Computed values

praseodymium oxytelluride [I4/mmm], vacancy on the Pr sublattice / r²SCAN with HSE06 band edges (remark: further charges may be stable) / ZPL (e⁻ capture at q = -2) 1.79 eV
trinickel boride [Pnma], dilute O dopant on a B site / DFT-r2SCAN (remark: with a chemical potential of -0.97 eV for the replaced atom) / heat of solution with respect to the pure elemental solute 0.12 eV
HZO [Pc], complex of interstitial H and an Al dopant on a Hf site, ordered alloy / DFT-HSE06 / binding energy E_b (E_F at midgap, energy released on pairing) 0.80 eV / binding energy E_b (E_F at the CBM, energy released on pairing) 0.00 eV / binding energy E_b (neutral pair from neutral constituents, energy released on pairing) 5.02 eV
Y4Se2S (10-11) surface [R-3m], terminated by half a plane of S, with Y beneath / r²SCAN+rVV10 / directionally averaged tensile surface stress 0.7 N/m
MgHg2CdTe4 [I-42m], neutral Cd vacancy, Cd-rich / r²SCAN+rVV10 / change in total magnetic moment 0.0 μB
luzonite-type InGa3As4 (210) surface, As-terminated, with 2 Ga beneath, from the bulk band edges / r²SCAN+rVV10 / conduction band minimum below the vacuum level 4.3 eV
CsCN5 (10-2) surface [P21/c], terminated by half a plane of N, with N beneath, from the bulk band edges / DFT-r2SCAN / conduction band minimum below the vacuum level 3.0 eV
Sc0.5Al1.5O3 [R-3c], chemically disordered alloy / DFT-r2SCAN / volume per atom 9 Å^3/atom